Simulation summary

According to vdW-DF3-opt1, ordered Ge2Sn1.5Si1.5C3 in Cm has a DOS within ~0.4 eV of EF of 0.107 states/eV per atom. According to GGA-PBEsol, the (010) MgTi4N5 surface in Immm (4.2-Å-thick slab) has a DOS within ~0.2 eV of EF of 0.303 states/eV per atom. At the GGA-PBEsol level, a substitutional indium impurity at the iridium site (InIr) in Ti3IrO in I4/mcm (1 in every 8 substituted) shows a substitutional energy of 1.53 eV. According to r²SCAN+rVV10, the (11-20) ZnMoN2 surface in P6_3/mmc (4.3-Å-thick slab) has an IP of 4.40 eV. At the GAM level, MoIr2 in Pnma (remark: doubtful: it includes the strain energy of another functional's geometry) shows a formation energy from the elements of -0.28 eV per atom. At the r²SCAN+D3(BJ)-ATM level, ordered Sc0.2In0.8N in Cm (remark: doubtful) shows a hole conductivity effective mass (directional harmonic mean) of 0.369 m_e. According to r2SCAN meta-GGA, the (0001) Fe4Co3 surface in R-3m (11.3-Å-thick slab) has a DOS within ~0.2 eV of EF of 0.407 states/eV per atom, a spin polarization ratio near the Fermi energy of -45.17 % and a largest local spin magnetic moment μ_spin of 3.265 μ_B. According to GGA-PBEsol, the (100) AgZnPS4 surface in I-4 (11.3-Å-thick slab) has a surface energy γ of 0.29 J/m2. According to HISS, the (311) cuprite dicopper oxide surface (7.6-Å-thick slab) has an electron affinity χ of 5.01 eV. In the lab, Cu2O (cuprite, Pn-3m) shows an electron affinity of 3.3 eV (approximate). At the r2SCAN meta-GGA level, HfV5Nb2Co4 in I4/mmm (remark: doubtful) shows a total magnetic moment per atom of 0.43 μB/atom. According to r²SCAN+SOC, Sr8Ag in I4/mmm (remark: doubtful: it includes the strain energy of another functional's geometry) has a formation energy from the elements of 0.04 eV per atom. At the GGA-PBEsol level, Ag4Au5Cu6 in R3 shows a crystallographic density Dx of 12.47 g/cm^3, a mean nearest-neighbour (NN) spacing of 2.563 Å, a cell length a of 7.313 Å, a lattice parameter c of 15.51 Å, a mean Au–neighbor distance (6 nearest neighbors) of 2.659 Å and a mean Ag–neighbor distance (6 nearest neighbors) of 2.593 Å. At the PBEsol+D3(BJ) level, Mg2AgAlS4 in I-42m shows a hole conductivity effective mass (directional harmonic mean) of 1.652 m_e. At the MACE-MPA-0 (machine-learned potential) level, the (010) surface of V5Cu in Cmmm (18.0 Å film) shows a surface energy γ of 2.62 J/m2. At the r2SCAN meta-GGA level, the (11-20) MgLa2HfO6 surface in R-3 (5.7-Å-thick slab) (remark: doubtful: the reference from which the result counts may be unsound) shows a surface energy γ of 1.15 J/m2. At the AM05 level, a substitutional lanthanum impurity at the scandium site (LaSc) in ScRh4 in C2/m (1 in every 6 substituted) shows a DOS within ~0.4 eV of EF of 1.130 states/eV per atom.